DFT results

Cr2Al3 (space group P4132) by DFT-HSE06 -> density of states within about 0.4 eV of the Fermi level 0.516 states/eV per atom
ScAgCuIn (space group F4̄3m, #216), Co_Cu defect, substitution level 1/8 by DFT-PBEsol -> density of states within about 0.4 eV of the Fermi level 0.439 states/eV per atom, spin polarisation near the Fermi level -3.96 %, largest spin moment on one atom 0.957 μB
Pt₃Ni₄Ge₄ (space group P3m1, #156) by DFT (LDA) -> density of states within about 0.4 eV of the Fermi level 0.470 states/eV per atom
Zr2Nb2C3 (space group R3m), neutral C vacancy (site 3 of 3), 28-atom cell by DFT-r2SCAN -> density of states within about 0.4 eV of the Fermi level 0.470 states/eV per atom
Ti3Rh2In3 (space group P-62m), Hf substituting for Ti, 1 in 9 by vdW-DF-cx -> density of states within about 0.4 eV of the Fermi level 0.656 states/eV per atom
ZrCoSiGe (space group R3m, #160) by LDA+SOC -> density of states within about 0.4 eV of the Fermi level 0.568 states/eV per atom
Ca₆Al₂O (space group C2/m, #12), S_O defect, substitution level 1/4 by r²SCAN+D3(BJ) -> density of states within about 0.4 eV of the Fermi level 0.703 states/eV per atom
CaRh₂GeP (space group I4mm, #107) by BEEF-vdW -> density of states within about 0.4 eV of the Fermi level 0.534 states/eV per atom
Pd₃In (space group Pmmn, #59) by DFT-PBEsol -> density of states within about 0.4 eV of the Fermi level 0.535 states/eV per atom
Ta3In2Se6 (space group R32) by DFT-PBEsol -> density of states within about 0.4 eV of the Fermi level 0.328 states/eV per atom, shear modulus (Hill average) 34.71 GPa, Young's modulus (Hill average) 86.31 GPa, elastic constant C11 131.3 GPa, elastic constant C12 32.78 GPa, elastic constant C13 24.23 GPa
InGa3As2Sb2 (space group Pmm2) by DFT-r2SCAN -> density of states within about 0.4 eV of the Fermi level 0.031 states/eV per atom
Ba2ScSnO6 (space group Fm-3m), In substituting for Sn, 1 in 4 by DFT-PBEsol -> density of states within about 0.4 eV of the Fermi level 0.740 states/eV per atom